Simulation summary

r²SCAN+rVV10 run on HfCl4 adsorbed on the clean IrO2(110) surface, molecular adsorption, coverage 0.83 nm⁻² (remark: partly dissociated, with a bond stretched by over 18%; the thin slab distorts; at best metastable, as a reacted form is lower in r2SCAN+rVV10) finished: shortest Cl-Ir bond length between adsorbate and surface = 2.33 Å, shortest Hf-O bond length between adsorbate and surface = 2.08 Å, largest adsorption-induced change in Hf-Cl bond length = 0.485 Å
r²SCAN+rVV10 run on adsorbed AlCl3 on bare Ir(111), molecular adsorption, coverage 0.98 nm⁻² finished: shortest Cl-Ir bond length between adsorbate and surface = 2.46 Å, shortest Al-Ir bond length between adsorbate and surface = 2.43 Å, largest adsorption-induced change in Al-Cl bond length = 0.180 Å